DFT results

With r²SCAN, we obtain for the (001) surface plane of intermetallic MoMn$_4$Fe$_3$ (space group Fmmm, #69) a surface energy γ of 2.18 J/m2. With r²SCAN, we obtain for the (0001) surface plane of intermetallic Pd$_2$PtCuHg$_2$ (space group P3m1, #156) a surface energy γ of 0.98 J/m2. With r²SCAN, we obtain for the ($\bar{1}$31) surface plane of Ag$_4$TeO$_5$ (space group P$\bar{1}$, #2) a surface energy γ of 0.70 J/m2. Calculations on the (100) surface of MnFeF5 (space group Cmcm) with r2SCAN+U yield a surface energy γ of 0.55 J/m2. Calculations on the (101) surface plane of Th$_4$AuBi$_2$As (thorium gold bismuth arsenide) (space group P4/mmm, #123) with r2SCAN+rVV10 yield a surface energy γ of 1.05 J/m2. With r²SCAN, we obtain for the (010) surface plane of Pd$_2$TiO$_6$ (palladium titanium oxide) (space group P4$_2$/mnm, #136) a surface energy γ of 1.56 J/m2. With r²SCAN, we obtain for the (100) surface of SrNdCrRuO6 (space group P21) a surface energy γ of 1.38 J/m2. Calculations on the (10$\bar{1}$1) surface plane of intermetallic MoCrRh$_6$ (space group P$\bar{6}$m2, #187) with r2SCAN+rVV10 yield a surface energy γ of 3.13 J/m2. Calculations on the (110) surface plane of Zn$_2$RhO$_4$ (zinc rhodium oxide) (space group Imma, #74) with r²SCAN yield a surface energy γ of 1.32 J/m2. Calculations on the (01$\bar{1}$2) surface plane of MgSiF$_6$ (space group R$\bar{3}$, #148) with r2SCAN+rVV10 yield a surface energy γ of 0.63 J/m2. With GGA-PBEsol, we obtain for the (10$\bar{1}$) surface plane of Li$_4$Co$_4$RuSi (lithium cobalt ruthenium silicide) (space group P2/m, #10) (remark: perhaps lowered by a distortion) a surface energy γ of 1.26 J/m2. Calculations on the (010) surface plane of Cr$_{14}$Ni$_3$Al$_4$B$_{14}$ (chromium nickel aluminum boride) (space group Cmmm, #65) with r²SCAN yield a surface energy γ of 2.51 J/m2. With r2SCAN+rVV10, we obtain for the (0001) surface plane of MgS$_2$O$_6$F$_2$ (space group P$\bar{3}$, #147) a surface energy γ of 0.10 J/m2. With r²SCAN, we obtain for the (10$\bar{3}$) surface plane of Cr$_2$Mn$_3$H$_5$ (chromium manganese hydride) (space group C2/m, #12) a surface energy γ of 1.41 J/m2. Calculations on the (311) surface of GeV2S4 (space group Fd-3m) with r²SCAN yield a surface energy γ of 0.62 J/m2. Calculations on the (110) surface plane of BaMn$_2$N$_2$ (barium manganese nitride) (space group I4/mmm, #139) with r²SCAN yield a surface energy γ of 1.16 J/m2. Calculations on the (102) surface of PbZr2O2 (space group I4/mmm) with r²SCAN yield a surface energy γ of 1.02 J/m2. Calculations on the (110) surface plane of Ti$_4$Cr$_2$Ge$_5$ (titanium chromium germanide) (space group Ibam, #72) with r²SCAN yield a surface energy γ of 1.33 J/m2. Calculations on the (001) surface plane of PbHf$_2$O$_2$ (lead hafnium oxide) (space group I4/mmm, #139) with r²SCAN yield a surface energy γ of 1.18 J/m2. Calculations on the (21$\bar{3}$0) surface plane of Ta$_5$CN$_4$ (space group P$\bar{6}$m2, #187) with r²SCAN yield a surface energy γ of 3.20 J/m2. Calculations on the (01$\bar{1}$2) surface plane of Cr$_2$TiCN$_2$ (space group P$\bar{3}$m1, #164) with r²SCAN yield a surface energy γ of 1.64 J/m2. With r²SCAN, we obtain for the (11$\bar{3}$) surface plane of intermetallic Ta$_4$Mn$_5$CoAl$_2$ (space group C2/m, #12) a surface energy γ of 2.59 J/m2. Calculations on the (10-12) surface of Sc3PtZn2 (space group P-3m1) with r²SCAN yield a surface energy γ of 1.39 J/m2. With r2SCAN+rVV10, we obtain for the (010) surface plane of TeO$_2$ (space group P2$_1$2$_1$2$_1$, #19) a surface energy γ of 0.65 J/m2. With r2SCAN+U, we obtain for the (0001) surface plane of Fe$_3$GaRh$_2$O$_9$ (iron gallium rhodium oxide) (space group P6$_3$/mcm, #193) (remark: may be polar) a surface energy γ of 0.83 J/m2. With r²SCAN, we obtain for the (5$\bar{4}$$\bar{1}$3) surface plane of intermetallic TaMn$_2$Fe$_6$ (space group R$\bar{3}$, #148) a surface energy γ of 2.39 J/m2. Calculations on the (201) surface of CaNbO3 (space group Pnma) with GGA-PBEsol (remark: perhaps lowered by a distortion) yield a surface energy γ of 1.27 J/m2. With LDA, we obtain for the (11$\bar{2}$0) surface plane of intermetallic FeRh$_3$Bi$_{12}$ (space group R$\bar{3}$, #148) (spin-paired calculation) a surface energy γ of 0.85 J/m2. Calculations on the (11$\bar{2}$0) surface plane of BaB$_2$O$_4$ (space group R3c, #161) with r²SCAN (remark: perhaps lowered by a distortion) yield a surface energy γ of 0.70 J/m2. Calculations on the (001) surface plane of TiTe$_3$ (titanium telluride) (space group P2$_1$/m, #11) with r2SCAN+rVV10 yield a surface energy γ of 0.21 J/m2. With r²SCAN, we obtain for the (331) surface plane of half-Heusler TiIrAs (remark: may be polar) a surface energy γ of 1.98 J/m2. With r²SCAN, we obtain for the (121) surface of post-aragonite CaCO3 (space group Pmmn) (remark: perhaps lowered by a distortion) a surface energy γ of 0.29 J/m2. As measured, CaCO3 (R-3c) has a surface energy of 0.23 J/m² (experimental).